When HfNb2VC4 [No. 139] is calculated with GGA-PBEsol, the energy of formation is -0.6 eV/atom.
We ran PET-OMAD-S (machine-learned potential) on MgBeGe2P4 [No. 82] and found that its energy of formation is -0.2 eV/atom.
We ran r2SCAN+SOC on LaThN2I [P21/m] (at 3 GPa) and found that its volume is 25 Å³/atom.
We ran BLYP on KRhSe2 [No. 160] and found that its energy of formation is -0.7 eV/atom.
When scheelite-type bismuth arsenate is calculated with GGA-PBEsol (remark: without LO-TO splitting), the top optical phonon is 779 cm-1.
We ran GW (G₀W₀@PBE) on Rb2SeBr4 [No. 139] ((110) biaxial strain, ε = +1%) and found that its calculated smallest direct gap is 3.909 eV.
We ran optB86b-vdW on BaMgCu2P2 [No. 164] ((11-20) biaxial strain, ε = -1%) and found that its density of states within about 0.2 eV of the Fermi level is 0.107 states/eV per atom.
We ran r2SCAN+D3(BJ) on Hf6TeSe3 [Amm2] (+1.5% biaxial strain in the (001) plane) and found that its density of states within about 0.2 eV of the Fermi level is 0.338 states/eV per atom, its energy relative to the unstrained cell is 7.864 meV/atom and its mean in-plane stress, positive in tension is 3.660 GPa.